Calculated properties

- initially bare amorphous InGaZnO4, after adsorbing 12.0 HF per nm², 1.16 nm² cell: r2SCAN+rVV10 (remark: a rebuilt layer, which a real surface needn't reach; from a provisional projection; one patch of a glass that a learned potential made) mean ICOHP for H-O pairs where the added H binds to 1 O -9.19 eV, ICOBI-derived mean bond order of H–O bonds formed by added H having 1 O in the first coordination shell 0.73
- HBr-covered rutile TiO2(110) (7.8 HBr/nm², initially bare), 1.15 nm² cell: r2SCAN+rVV10 (remark: from a provisional projection; sensitive to the slab's thickness) mean ICOHP for H-O pairs where the added H binds to 1 O -8.75 eV, ICOBI-derived mean bond order of H–O bonds formed by added H having 1 O in the first coordination shell 0.69